Calculated properties

Q: What does r²SCAN+U give for Cs2Mn(SeO4)2·6H2O [P21/c]?
A: The number of 4p electrons per selenium atom in filled states is 1.4, the occupied Se 4p band centre relative to the VBM is -6.33 eV, the number of 2p electrons per oxygen atom in filled states is 5.0 and the occupied O 2p band centre relative to the VBM is -4.03 eV.

Task: estimate the r2SCAN result for PtNiFeTa [No. 47].
Answer: number of 5d electrons per tantalum atom in filled states 4.0, Ta 5d-band center vs. E$_F$ (occupied states) -3.43 eV, number of 3d electrons per iron atom in filled states 6.8, Fe 3d-band center vs. E$_F$ (occupied states) -2.62 eV, number of 3d electrons per nickel atom in filled states 8.8 and Ni 3d-band center vs. E$_F$ (occupied states) -2.31 eV

Task: estimate the r²SCAN+U result for MnCmO$_4$ [No. 141].
Answer: number of 3d electrons per manganese atom in filled states 4.8, occupied Mn 3d band centre relative to the VBM -4.39 eV, occupation number n_6d per Cm atom 1.1, occupied Cm 6d band center relative to the VBM -3.69 eV, occupation number n_5f per Cm atom 7.1 and occupied Cm 5f band center relative to the VBM -0.91 eV

Q: What does r2SCAN give for HfSc$_2$Y [No. 12]?
A: The number of 4d electrons per yttrium atom in filled states is 2.2, the Y 4d-band center vs. E$_F$ (occupied states) is -1.04 eV, the number of 3d electrons per scandium atom in filled states is 1.7, the Sc 3d-band center vs. E$_F$ (occupied states) is -0.97 eV, the number of 5d electrons per hafnium atom in filled states is 3.2 and the Hf 5d-band center vs. E$_F$ (occupied states) is -1.22 eV.

Task: estimate the r²SCAN+rVV10 result for InBiPbCl$_6$ [No. 163].
Answer: number of 6s electrons per lead atom in filled states 2.0, occupied Pb 6s band centre relative to the VBM -6.97 eV, number of 6p electrons per lead atom in filled states 1.2, number of 6s electrons per bismuth atom in filled states 2.0, occupied Bi 6s band centre relative to the VBM -10.06 eV and number of 6p electrons per bismuth atom in filled states 1.8

Task: estimate the r2SCAN result for ordered LaGa$_{1.5}$Al$_{0.5}$ [No. 69].
Answer: number of 4p electrons per gallium atom in filled states 2.3, Ga 4p-band center vs. E$_F$ (occupied states) -2.16 eV, number of 3p electrons per aluminum atom in filled states 2.1 and Al 3p-band center vs. E$_F$ (occupied states) -2.23 eV

Q: What does r2SCAN give for WCuBa$_2$O$_6$ [No. 139]?
A: The number of 2p electrons per oxygen atom in filled states is 5.1 and the occupied O 2p band centre relative to the VBM is -2.64 eV.

Q: What does r2SCAN give for HfUPbO$_6$ [No. 163]?
A: The number of 5f electrons per uranium atom in filled states is 2.4, the occupied U 5f band centre relative to the VBM is -2.28 eV, the number of 5d electrons per hafnium atom in filled states is 1.7, the occupied Hf 5d band centre relative to the VBM is -3.34 eV, the number of 2p electrons per oxygen atom in filled states is 4.7 and the occupied O 2p band centre relative to the VBM is -2.62 eV.

Task: estimate the r²SCAN+rVV10 result for In$_3$AgK$_2$Se$_6$ [No. 15].
Answer: number of 3p electrons per potassium atom in filled states 6.0, occupied K 3p band centre relative to the VBM -13.34 eV, number of 4d electrons per silver atom in filled states 9.9, occupied Ag 4d band centre relative to the VBM -2.73 eV, number of 5s electrons per indium atom in filled states 1.0 and occupied In 5s band centre relative to the VBM -5.82 eV

Q: What does r²SCAN+rVV10 give for InCs$_4$Cl$_5$ [No. 79]?
A: The number of 5p electrons per cesium atom in filled states is 6.0, the occupied Cs 5p band centre relative to the VBM is -7.47 eV, the number of 5s electrons per indium atom in filled states is 1.8, the occupied In 5s band centre relative to the VBM is -2.13 eV, the number of 5p electrons per indium atom in filled states is 0.9 and the number of 3p electrons per chlorine atom in filled states is 5.7.

Q: What does r2SCAN give for Ni3Pt3Al2 [Pmmm]?
A: The number of 3d electrons per nickel atom in filled states is 8.8, the Ni 3d-band center vs. E$_F$ (occupied states) is -1.80 eV, the number of 5d electrons per platinum atom in filled states is 9.0, the Pt 5d-band center vs. E$_F$ (occupied states) is -3.97 eV, the number of 3p electrons per aluminum atom in filled states is 2.2 and the Al 3p-band center vs. E$_F$ (occupied states) is -4.75 eV.

Q: What does r2SCAN give for IrNi$_2$ [No. 164]?
A: The number of 3d electrons per nickel atom in filled states is 8.7, the Ni 3d-band center vs. E$_F$ (occupied states) is -2.25 eV, the number of 5d electrons per iridium atom in filled states is 8.0 and the Ir 5d-band center vs. E$_F$ (occupied states) is -3.74 eV.